DFT results

* an adatom of As on free-standing monolayer arsenene (buckled honeycomb): HSE06 (remark: depends on the cell's size; such values missed their lab check) transition level above valence band (0/-1) 1.67 eV, transition level below conduction band (0/-1) 0.60 eV, transition level relative to the vacuum level (0/-1) -4.18 eV
* B-Ta2O5 (C2/c), F on O's site, on the 8f site with 2 Ta neighbours at a mean 1.92 Å: DD-RSH-CAM (remark: this method missed its lab check) transition level above valence band (+1/0) 5.13 eV, transition level below conduction band (+1/0) 0.52 eV